DFT results

Calculations on zinc blende tin monocarbide with DFT-HSE06 (remark: doubtful: it includes the strain energy of another functional's geometry) yield an enthalpy of mixing ΔH_mix with respect to pure Fd-3m carbon and Fd-3m tin of 772.1 meV atom⁻¹.
Calculations on Al3NPAs in Imm2 (pressure: 10 GPa) with DFT-PBEsol yield an average volume per atom of 15.6 Å³ per atom.
Calculations on ordered Hg0.25Zn0.75S0.5Se0.5 in Pm with Stillinger-Weber (force field) (remark: without LO-TO splitting) yield a highest optical phonon frequency at Γ of 435 cm^-1.
Calculations on ordered NaMg0.5Zn0.5BN2 in C222 with PET-OMat-S (machine-learned potential) yield an enthalpy of formation of -0.55 eV atom⁻¹.
With DFT-PBEsol, we obtain for Rb2TaSBr5 in I4mm (on the lattice of Cs2TaSBr5) (remark: without LO-TO splitting) a highest optical phonon frequency at Γ of 464 cm^-1.
Calculations on ordered SnS0.2Se0.6Te0.2 in R3m with PET-OMAD-S (machine-learned potential) yield an average volume per atom of 26.6 Å³ per atom.
With PET-MAD-S 1.6 (machine-learned potential), we obtain for Ti6Zr3CN2 in C2/m (+2.4% equibiaxial strain in (001)) a ΔE vs. the undeformed cell of 14.29 meV atom⁻¹ and a mean in-plane stress (negative in compression) of 6.049 GPa.
With DFT-HSE06, we obtain for magnesium hafnium fluoride (MgHfF6) in Fm-3m a calculated lowest direct bandgap of 9.734 eV.
With DFT-r2SCAN, we obtain for CdZn3SeTe3 in R3m (at 2 GPa) an a of 4.275 Å, a length of lattice vector c of 41.85 Å, a theoretical density of 5.793 g/cc, an average nearest-neighbor distance ⟨dNN⟩ of 2.568 Å, a minimum distance from Zn to its nearest neighbors of 2.427 Å and a maximum distance from Zn to its first-shell neighbors of 2.618 Å.
With DD-r2SCANH, we obtain for ordered LiIn0.5Ga0.5Se2 in I-4 (lattice parameters set to Li2InGaS4 values) a calculated lowest direct bandgap of 3.815 eV.
With GFN1-xTB (tight binding), we obtain for Sn5Si2C in P3m1 an average volume per atom of 25.4 Å³ per atom.
With DFT-HSE06, we obtain for In3NAs2 in P3m1 (on the lattice of In3NP2) a calculated electronic band gap of 0.00 eV.